DFT results

* a-InZnO (In:Zn = 1:1), O atom (bonded to 3 In and 1 Zn; 3.52 Å from the defect) at interstitial H (charge +1; as a hydroxyl; nearest metals Zn at 2.4 Å, In at 2.5 Å, Zn at 2.6 Å, In at 2.7 Å and Zn at 2.7 Å): LAK on r2SCAN geometries (remark: such values missed their lab check; a learned potential made the glass; includes a lasting rearrangement of the glass) ¹⁷O quadrupole coupling C_Q (eQV_zz/h) -1.61 MHz
* C segregant at the N-terminated Rh(111)/WC-type TaN(0001) coincidence interface, area per solute 1.00 nm², supercell with 16:13 surface cells, rotation angle 13.9°, in-plane strains in TaN of 1.5% and 1.5%: RPBE (remark: the same calculation in r2SCAN missed its lab check; an idealized interface, with no sites tried inside the TaN; the fracture surfaces are metastable) solute-induced change in the work of separation per solute atom in the Rice-Wang model, solute on the TaN side after fracture (negative = embrittling) 0.91 eV
* quartz (silicon dioxide) in P3221, selenium-for-oxygen substitution (Se_O), total spin moment of 2 μB in the +2 charge state and 1 μB in the +1 charge state, with a metastable structure in the +2 charge state: HSE06 (remark: one vibration describes it poorly; such values missed their lab check) effective phonon energy at charge +2, +2/+1 configuration coordinate 53 meV, Huang–Rhys S of the final charge state +1 after a vertical transition at the geometry of charge state +2 44, effective phonon energy at charge +1, +2/+1 configuration coordinate 34 meV
* gaseous RuS3, name: ruthenium trisulfide: binary-encounter-Bethe (BEB) theory on Hartree-Fock orbitals with an ωB97M-V threshold (remark: not checked against measurements; Hartree-Fock's electronic state may differ from DFT's) electron-impact total ionization cross section (TICS) at 10 eV 0.0929 Å², electron-impact total ionization cross section (TICS) at 12 eV 1.03 Å², electron-impact total ionization cross section (TICS) at 15 eV 3.24 Å², electron-impact total ionization cross section (TICS) at 20 eV 6.84 Å², electron-impact total ionization cross section (TICS) at 30 eV 11.2 Å², electron-impact total ionization cross section (TICS) at 50 eV 14.3 Å²
* gaseous PO(OH)2, name: dihydroxooxophosphorus: B2GP-PLYP-D3(BJ)//ωB97X-D3(BJ) (remark: not checked against measurements) vertical IP 9.47 eV, adiabatic ionization potential 8.06 eV, VEA 1.29 eV, adiabatic electron affinity 2.32 eV, first VDE of the corresponding monoanion 3.29 eV
* Rh(CH2CHCH2)(CO)2* fragmentation step giving Rh(CH2CHCH2)(CO)* + CO* on a RhAl(110) slab with an Al/Rh mixed termination: harmonic transition-state theory on optB88-vdW//rev-vdW-DF2 (remark: the same calculation in rev-vdW-DF2 missed its lab check on barriers) log10 of the rate constant of the forward reaction in s⁻¹ at 200 °C 10.2, log10 of the rate constant of the forward reaction in s⁻¹ at 300 °C 10.7, log10 of the rate constant of the forward reaction in s⁻¹ at 400 °C 11.1, log10 of the reverse rate constant in s⁻¹ at 300 °C, per site at unit coverages 6.2, base-10 logarithm of the reactive sticking coefficient at 300 °C 0.0
* the gas-phase dissociative ionization e⁻ + ZrCl3Br → ZrCl3 + Br⁺ + 2 e⁻: B2GP-PLYP-D3(BJ)//ωB97X-D3(BJ) (remark: not checked against measurements) thermochemical threshold at 0 K 15.98 eV
* adsorbate-free Si(001)-(2×1), reaction GeH3Cl(g) → GeH3* + Cl* (dissociative adsorption; the two halves go to facing atoms of two dimer rows) at whichever two nearby dimer atoms give the lowest path (bare Si and bare Si), 2.36 nm² simulation cell: transition-state theory on r2SCAN+rVV10 (remark: this method missed its lab check on barriers; a state with two lone dangling bonds may have a lower, spin-polarized form; the saddle may be that of another motion) log10 of the reaction rate per free site in s⁻¹ from the gas at 1 Torr and 800 °C 4.3, log10 of the reaction rate per free site in s⁻¹ from the gas at 1 Torr and 1000 °C 4.0, log10 k (s⁻¹) for barrier crossing from the adsorbed state, 400 °C 11.9, log10 k (s⁻¹) for barrier crossing from the adsorbed state, 600 °C 12.0, log10 k (s⁻¹) for barrier crossing from the adsorbed state, 800 °C 12.0, log10 k (s⁻¹) for barrier crossing from the adsorbed state, 1000 °C 12.0
* β-Si3N4(0001) with NH2 and NH coverages of 6.0 and 6.0 nm⁻², band of the antisymmetric deformation of CH3 bonded to N (mixed with the antisymmetric deformation of CH3 bonded to C; scissor of CH2 bonded to C and N; 6 modes per cell) at the reacting site after the step N-H* + Hf(NEtMe)4 → N-Hf(NEtMe)3* + HNEtMe, slab model with a cell area of 1.5 nm²: r2SCAN+rVV10 (remark: such values missed their lab check in r2SCAN+rVV10; the product may have lower forms) ν̃_harm of the band's lowest-wavenumber component 1454 1/cm, ν̃_harm of the band's highest-wavenumber component 1507 1/cm, harmonic infrared absorption frequency for surface-normal polarisation 1486 1/cm, ω_harm (E ∥ surface) 1475 1/cm
* the gas-phase dissociation PbOCl2 → PbCl2 + O: B2GP-PLYP-D3(BJ)//ωB97X-D3(BJ) (remark: not checked against measurements) bond cleavage energy at 0 K 0.84 eV
* hydroxylated m-HfO2(-111) slab with 2.3 singly coordinated and 2.3 bridge-bonded OH groups per nm² of surface, surface O atom (bonded to Hf, and to N of the adsorbate; 0.8 Å above the adsorbate-free surface's top heavy atom) beside reacted NF3 (split into FN (on O) and 2 × F (on Hf)), at a coverage of 0.76/nm²: r2SCAN+rVV10 (remark: other products may be lower) O–Hf bond length 2.56 angstrom, surface–adsorbate O–N bond length 1.15 angstrom
* TiN(111) covered by 2/3 ML O + 1/3 ML OH, both on the N sites that continue the bulk lattice, C atom (in C5H14AlO; bonded to 3 H and C; one of 2 alike) of reacted AlMe2(OiPr) (turned into C5H14AlO (with H from the slab, on O)), at a coverage of 1.08/nm²: RPBE ΔSCF on r2SCAN+rVV10 geometries (remark: not checked against measurements; an idealized termination; other products may be lower; the hole is probably overscreened in this small cell) core-level C 1s binding-energy shift (relative to C bonded to 3 H and C in gaseous AlMe2(OiPr), after adding the adsorbate-free surface's work function) -1.09 eV
* single Ru adatom on a free-standing h-BN monolayer containing a divacancy: HSE06+rVV10 on r2SCAN+rVV10 geometries (remark: not checked against measurements; the saddle is unconfirmed; assumes that the spin changes freely; leaving the opening costs more) ΔE‡ for passage through the sheet, relative to the landing site 0.96 eV
* dissociation step *CCHCHCHC → *CHCHCHC + *C on the (111) facet of Rh: rev-vdW-DF2 (remark: this method missed its lab check) forward activation barrier from the adsorbed reactant 1.68 eV
* tetragonal PbTiO3(001) thin film (space group P4mm) with vanadium (001) top and bottom electrodes shorted together, abrupt interfaces, bcc V metal strained to match a single-domain, TiO2-terminated film of 17 cation planes: HSE06 band edges on the r2SCAN+rVV10 line-up (remark: this method missed its lab check; the electrode is strained by up to 7.9%; sensitive to the k-mesh; carriers spilled into the film in r2SCAN+rVV10, so barriers and fields reflect a pinned band edge, not the interface) electron SBH at the interface on the tail side of the polarization vector 0.46 eV, Φ_n (P pointing toward the interface) 0.18 eV, φ_Bp at the interface where P points from the electrode into the film 2.43 eV, p-type Schottky barrier with polarisation pointing towards the interface 2.70 eV
* gas-phase reaction ZrMe4 + H2S → ZrMe3(SH) + CH4: r2SCAN-D4//PBE0-D3(BJ) (remark: not checked against measurements; the barrier from the reactants' complex may be much higher) one-step barrier height in enthalpy at 298 K with respect to the free reactants 6.4 kJ/mol